Simulation summary

NaO<sub>6</sub>Sr<sub>3</sub>Ta (R-3c, no. 167), neutral tantalum-on-sodium antisite defect (TaNa), 44-atom cell, from the pure elements; vdW-DF2 (remark: doubtful: it includes the strain energy of another functional's geometry); energy of formation 4.05 eV
PtRh<sub>2</sub>V<sub>3</sub> (P4/mmm, no. 123), (110) surface plane, 5.7 Å film; HSEsol (remark: doubtful: it includes the strain energy of another functional's geometry); surface energy γ 3.03 J m⁻²